{"formula": "YSc4Al2", "sg": "R-3m", "xc": "DFT (r2SCAN)", "absorptive part ε2 of the interband dielectric function averaged from 800 to 2500 nm": 34}
{"formula": "Y2Ni3AuGa4", "sg": "P-4m2", "xc": "DFT (r2SCAN)", "Vzz at the Y nucleus [×10²¹ V/m²]": 3.94, "electric field gradient asymmetry η at the yttrium nucleus": 0.20}
{"formula": "FeNiAs", "sg": "P4/nmm", "xc": "DFT (r2SCAN)", "average Bader volume per Fe atom [Å3]": 10.3, "average Bader volume per Ni atom [Å3]": 11.5, "average Bader volume per As atom [Å3]": 16.9}
{"formula": "CuMgO2", "sg": "Cmmm", "xc": "r2SCAN+U", "atomic volume [A^3/atom]": 10.4}
{"formula": "Mg2Pd2Zn3", "sg": "C2/m", "xc": "DFT (r2SCAN)", "shear modulus G [GPa]": 35.0, "E [GPa]": 94.1, "Poisson coefficient": 0.34, "crystal density [g/cc]": 7.15, "modulus of hydrostatic compression [GPa]": 100, "A^U": 6.4}
{"formula": "Y8GaAl2", "sg": "C2/m", "xc": "DFT (r2SCAN)", "ρλ along the worst axis [×10⁻¹⁶ Ω m²]": 46.5, "current spin polarisation P [%]": 11}
{"formula": "V5Ge", "sg": "Cmmm", "xc": "DFT (r2SCAN)", "Vzz at the Ge nucleus [×10²¹ V/m²]": 0.21, "electric field gradient asymmetry η at the germanium nucleus": 0.91, "abs(CQ) for Ge [MHz]": 0.990, "Ge NQR frequency ν_NQR (highest line) [MHz]": 0.153}
{"formula": "GdCuAl", "sg": "P-62m", "xc": "DFT (r2SCAN)", "formation enthalpy [eV atom⁻¹]": -0.44}
{"formula": "Hf2NiGe2", "sg": "C2/m", "xc": "DFT (r2SCAN)", "shear modulus G [GPa]": 82.0, "E [GPa]": 210, "Poisson coefficient": 0.28, "crystal density [g/cc]": 11.4, "modulus of hydrostatic compression [GPa]": 161, "A^U": 0.45}
{"formula": "Mo2(PO4)(P2O7)", "sg": "C2", "xc": "r2SCAN+U", "Mo 4d electron count per atom (filled states)": 3.9, "centre of gravity of the occupied Mo 4d states with respect to the top of the valence band [eV]": -3.58, "P 3p electron count per atom (filled states)": 1.1, "centre of gravity of the occupied P 3p states with respect to the top of the valence band [eV]": -6.90, "O 2p electron count per atom (filled states)": 5.0, "centre of gravity of the occupied O 2p states with respect to the top of the valence band [eV]": -4.64}
{"formula": "SrMgAu2", "sg": "R-3m", "xc": "DFT (r2SCAN)", "remark": "metallic, and in good metals electrons carry most of the heat", "K/μ": 2.18, "longitudinal speed of sound [km/s]": 3.12, "transverse sound velocity [km/s]": 1.66, "mean sound velocity vm [km/s]": 1.86, "Debye temperature [K]": 190, "κ_min [W/mK]": 0.42}
{"formula": "SmAm4Se5", "sg": "R-3m", "xc": "r2SCAN+rVV10", "formation enthalpy [eV atom⁻¹]": -2.12}
{"formula": "Pb2InTaO6 (lead indium tantalate)", "sg": "C2/m", "xc": "DFT (r2SCAN)", "b-axis hole effective mass [m₀]": 0.92, "hole effective mass at 3° from the normal to the bc plane [m₀]": 1.3, "hole effective mass mh* at 3° from [001] [m₀]": 2.8}
{"formula": "Sc3O2N", "sg": "Immm", "xc": "DFT (r2SCAN)", "unscreened Drude plasma energy [eV]": 6.07, "smallest principal value of unscreened ħω_p [eV]": 5.24, "energy of the lowest-lying plasmon [eV]": 3.08, "spectral width of the transmission window above the plasmon [eV]": 1.20, "quasi-static Q_LSPR (−ε1/ε2) at 633 nm": 4.2, "solar-weighted absorptance of an optically thick sample [%]": 20}
{"formula": "Y3NiGa3Ge2", "sg": "P-62m", "xc": "DFT (r2SCAN)", "Vzz at the Ga nucleus [×10²¹ V/m²]": -6.95, "electric field gradient asymmetry η at the gallium nucleus": 0.24, "abs(CQ) for Ga [MHz]": 28.7, "Ga NQR frequency ν_NQR (highest line) [MHz]": 14.5, "Vzz at the Ge nucleus [×10²¹ V/m²]": -12.5, "electric field gradient asymmetry η at the germanium nucleus": 0.00}
{"formula": "C24H26N4Ni2O16", "sg": "P-1", "xc": "r2SCAN+rVV10", "conduction-band effective mass [m₀]": 17.00}
{"formula": "In3Ga9Sn2", "sg": "Immm", "xc": "DFT (r2SCAN)", "N(EF) with SOC [per eV per atom]": 0.37}
{"formula": "Tl4FeF6", "sg": "P4/mnc", "xc": "r2SCAN+U", "Vzz at the Tl nucleus [×10²¹ V/m²]": 9.49, "electric field gradient asymmetry η at the thallium nucleus": 0.88, "Vzz at the Fe nucleus [×10²¹ V/m²]": 16.1, "electric field gradient asymmetry η at the iron nucleus": 0.00}
{"formula": "Y6In2BO", "sg": "Fm-3m", "xc": "DFT (r2SCAN)", "small-sphere absorption in water over the 400–700 nm range [μm²/μm³]": 16, "small-sphere absorption in water over the 700–1350 nm range [μm²/μm³]": 4.4}
{"formula": "Ni3Ir13", "sg": "Amm2", "xc": "DFT (r2SCAN)", "Ni 3d electron count per atom (filled states)": 8.7, "centroid of the occupied Ni 3d PDOS (EF = 0) [eV]": -2.12, "Ir 5d electron count per atom (filled states)": 7.8, "centroid of the occupied Ir 5d PDOS (EF = 0) [eV]": -4.09}
{"formula": "LaMn2C2", "sg": "I4/mmm", "xc": "DFT (r2SCAN)", "remark": "metallic, and in good metals electrons carry most of the heat", "K/μ": 1.92, "longitudinal speed of sound [km/s]": 5.91, "transverse sound velocity [km/s]": 3.28, "mean sound velocity vm [km/s]": 3.65, "Debye temperature [K]": 463, "κ_min [W/mK]": 1.3}
{"formula": "RbGd2CuSeS3", "sg": "Cmcm", "xc": "hybrid DFT (HSE06)", "computed direct gap Eg^dir [eV]": 1.84}
{"formula": "La5Te5S2", "sg": "C2/m", "xc": "r2SCAN+rVV10", "computed Eg (with SOC) [eV]": 0.00}
{"formula": "La2Mn2Cu15", "sg": "R-3m", "xc": "DFT (r2SCAN)", "Fermi-level DOS projected onto La 5d orbitals (per eV per La atom)": 1.30, "Fermi-level DOS projected onto La 4f orbitals (per eV per La atom)": 0.079, "Fermi-level DOS projected onto Mn 3d orbitals (per eV per Mn atom)": 0.52, "Fermi-level DOS projected onto Cu 3d orbitals (per eV per Cu atom)": 0.13}